Calculated properties

## AgNa2VSe4 in I-42m
DFT-HSE06 results
calculated lowest direct band-gap energy E_dir: 1.427 eV
directionally averaged hole effective mass (harmonic mean): 0.723 m_0